Calculated properties

Calculations on the reaction Ru(dmbd)(CO)3* → Ru(dmbd)(CO)2* + CO* on Ru(10-15) (dmbd: 2,3-dimethylbutadiene) with optB88-vdW//rev-vdW-DF2 (remark: this method puts whole depositions too far uphill; a bond is so stretched that an adsorbate may be little more than its pieces) yield a reaction energy for separately adsorbed reactants and products of -1.87 eV.
With optB88-vdW//rev-vdW-DF2, we obtain for the elementary step *Al(CH3) + *H → *Al + *CH4 over Mo(111) (remark: this method puts whole depositions too far uphill) a reaction energy for separately adsorbed reactants and products of 0.12 eV.